Calculated properties

When Al₃GaAsSb₃ [Cm] (biaxially strained by +2% in the (100) plane, cell otherwise fixed) is calculated with LDA, the E_strained − E_unstrained is 9.469 meV per atom and the avg. in-plane stress (+ = tension) is 2.667 GPa.
We ran MACE-MPA-0 (machine-learned potential) on Tl₃ClBr₂ [P6̄m2] (shear strain of +1.12% between the [0001] and [11̄00] directions) and found that its E_strained − E_unstrained is 0.135 meV per atom and its shear stress is 0.103 GPa.
When Al₂InBP₄ [P3m1] (under uniaxial strain of +0.75% in the [0001] direction) is calculated with PET-OMAD-S (machine-learned potential), the E_strained − E_unstrained is 0.627 meV per atom and the σ (uniaxial, tension positive) is 1.372 GPa.
When SnSiC₂ [P6₃mc] (under uniaxial strain of -1.5% in the [0001] direction) is calculated with GGA-PBEsol (remark: doubtful: it includes the strain energy of another functional's geometry), the E_strained − E_unstrained is 1.125 meV per atom.
When MoTiS₄ [P6̄m2] (under uniaxial strain of -0.75% in the [11̄00] direction) is calculated with GFN1-xTB (tight binding) (remark: doubtful: it relaxed to a cell whose proportions differ from the given one's by over 8%), the E_strained − E_unstrained is 0.333 meV per atom and the σ (uniaxial, tension positive) is -0.913 GPa.
When Ti3GeO8 [Cm] (+3% biaxial strain in the (100) plane, other dimensions held) is calculated with rigid-ion Morse (force field), the E_strained − E_unstrained is 28.82 meV per atom and the avg. in-plane stress (+ = tension) is 12.63 GPa.
When Ti₃SrBa₂O₉ [Cm] ((001) plane strained biaxially by -0.5%) is calculated with GGA-PBE, the E_strained − E_unstrained is 0.669 meV per atom and the avg. in-plane stress (+ = tension) is -1.349 GPa.
When ZnMgSi₂N₄ [Pc] (shear strain of +3.6% between the [010] and [001] directions) is calculated with PW91 (remark: doubtful: it includes the strain energy of another functional's geometry), the E_strained − E_unstrained is 4.818 meV per atom.